Simulation summary

Compound; Case; Theory; Remark; Result
a free-standing (100) film of 6 cation layers cut from monoclinic (P21/c) ZrO2; with 1 × (O added as a peroxide) on each face per 28 Å² cell; r²SCAN+rVV10; not checked against measurements; "effective coordination number in cation layer 1 from the surface, averaged over both faces 6.2; effective coordination number in cation layer 2 from the surface, averaged over both faces 6.7; effective coordination number in cation layer 3 from the surface, averaged over both faces 6.7"
a free-standing (011) film of 8 cation layers cut from monoclinic (P21/c) HfO2; with 3 HF taken up on each face per 37 Å² cell; r²SCAN+rVV10; not checked against measurements; "effective coordination number in cation layer 1 from the surface, averaged over both faces 6.5; effective coordination number in cation layer 2 from the surface, averaged over both faces 6.5; effective coordination number in cation layer 3 from the surface, averaged over both faces 6.7; effective coordination number in cation layer 4 from the surface, averaged over both faces 6.7"
freestanding Hf0.5Zr0.5O2 membrane with (112) faces and 5 cation layers, derived from the tetragonal P42/nmc polymorph; indices in the a, b, c = 3.6, 3.6, 5.2 Å setting, Hf/Zr alternating plane by plane, adsorbate-free; r²SCAN+rVV10; "not checked against measurements; the film left that phase as it relaxed, and what it became depends on the search"; "effective coordination number in cation layer 1 from the surface, averaged over both faces 5.3; effective coordination number in cation layer 2 from the surface, averaged over both faces 6.1; effective coordination number in cation layer 3 from the surface, averaged over both faces 7.4"